Cu2GaAlO4 (Pmma), neutral F at an interstitial site, supercell of 32 atoms; GGA-PBEsol; total spin moment m_s of the cell 1 Bohr magnetons; largest single-site spin moment (m_max) 0.279 Bohr magnetons
In4Ga3P2As5 (R3m), neutral As-site vacancy (site 4 of 5), supercell of 42 atoms; SCAN+rVV10 (remark: doubtful: the moment doesn't fit the electron count, so bands are partly filled on this k-mesh); total spin moment m_s of the cell 0.873 Bohr magnetons; largest single-site spin moment (m_max) 0.090 Bohr magnetons
MgPb3Se2Te2 (R3m), Sb substituting for Se (next to 3 Mg and 3 Pb), 1 in 8; EV93 (remark: doubtful: the moment doesn't fit the electron count, so bands are partly filled on this k-mesh); total spin moment m_s of the cell 0.824 Bohr magnetons; largest single-site spin moment (m_max) 0.132 Bohr magnetons
CsCl-type rhodium aluminide, Mo-on-Al substitution, 1-in-16 replacement; HSE (remark: doubtful); total spin moment m_s of the cell 2.624 Bohr magnetons